HSE06 on r²SCAN geometries gives a Ga atom (bonded to 4 O; 2.78 Å from the defect) at an O vacancy holding two H (charge +2; as one H on metal and a hydroxyl; the missing O was bonded to 1 Ga and 2 Zn; nearest metals Ga at 1.8 Å, Zn at 2.5 Å, Zn at 2.8 Å, In at 3.1 Å and Ga at 3.7 Å) in amorphous InGaZnO4 of low density (4.75 g/cm³) (remark: such values missed their lab check; a learned potential made the glass; the sign means little, as η is near 1) a quadrupole coupling C_Q of ⁷¹Ga of -15.5 MHz.